First-principles data

At the r2SCAN+rVV10 level, MoSe2Te4W2 (P3m1) shows a mean atomic volume of 24.6 A^3/atom.

At the r2SCAN meta-GGA level, Al3TiZr12 (P4/mmm) shows a Zr–Al nearest-neighbor distance of 3.09 Å, a Zr–Zr nearest-neighbor distance of 3.09 Å and a Zr–Ti nearest-neighbor distance of 3.10 Å.

According to r2SCAN meta-GGA, SrAg3Au (I4mm) has an Ag 4d orbital occupancy per atom of 9.9, an occupied Ag 4d band center relative to the Fermi level of -4.80 eV, an Au 5d orbital occupancy per atom of 9.8 and an occupied Au 5d band center relative to the Fermi level of -4.65 eV.

At the r2SCAN meta-GGA level, Al4Co3Zn (P4/mmm) shows a worst-axis ρ0λ of 70.9 ×10⁻¹⁶ Ω m².

At the r2SCAN+rVV10 shifted to the HSE06 gap level, C7H6O2 (P21/c) shows a direct absorption onset at α = 1 μm⁻¹ of 3.92 eV, a calculated absorption threshold measured from the band-gap energy of 0.03 eV, a direct absorption onset at α = 10 μm⁻¹ of 3.93 eV, an α at 589 nm (direct transitions only) of 0.00 per μm and a photovoltaic efficiency limit of a 0.5 μm film from direct optical transitions of 0.1 %.

At the r2SCAN+U level, Mn2Fe3W(PO4)6 (R3) shows a P–O nearest-neighbor distance of 1.50 Å, a Fe–O nearest-neighbor distance of 1.91 Å, a W–O nearest-neighbor distance of 1.92 Å and a Mn–O nearest-neighbor distance of 2.18 Å.

At the r2SCAN+rVV10 level, Cs2Ce2PaS6 (C2/m) shows a magnitude of the Ce spin magnetic moment with spin-orbit coupling of 0.99 μB, a magnitude of the Pa spin magnetic moment with spin-orbit coupling of 0.80 μB and a total spin magnetic moment with spin-orbit coupling of 2.91 μB per formula unit.

According to r2SCAN+rVV10, ordered Ga0.5Al0.5Te (P-6m2) has a conduction-band effective mass parallel to the ab plane of 0.31 m_e and a me* along c of 1.1 m_e.

According to r2SCAN meta-GGA, AuCaGa3 (I4mm) has a principal component of the electric field gradient at the calcium site of 2.06 ×10²¹ V/m², an electric field gradient asymmetry η at the calcium nucleus of 0.00, a magnitude of the Ca quadrupole coupling constant of 2.03 MHz and a highest Ca NQR frequency of 0.435 MHz.

At the r2SCAN meta-GGA level, BaIn6Pt (P4/mmm) shows an absorption cross section per unit volume of a small sphere in water from 400 to 700 nm of 13 μm²/μm³ and an absorption cross section per unit volume of a small sphere in water from 700 to 1350 nm of 6.0 μm²/μm³.

At the r2SCAN meta-GGA level, Al2Au4ScZn (R-3m) shows a Sc 3d orbital occupancy per atom of 1.9, an occupied Sc 3d band center relative to the Fermi level of -2.33 eV, an Au 5d orbital occupancy per atom of 9.6, an occupied Au 5d band center relative to the Fermi level of -5.42 eV, a Zn 3d orbital occupancy per atom of 10 and an occupied Zn 3d band center relative to the Fermi level of -8.04 eV.

At the r2SCAN+rVV10 level, Cr2Se6Tl3U (C2/m) shows a principal component of the electric field gradient at the chromium site of -0.44 ×10²¹ V/m², an electric field gradient asymmetry η at the chromium nucleus of 0.24, a magnitude of the Cr quadrupole coupling constant of 1.58 MHz and a highest Cr NQR frequency of 0.798 MHz.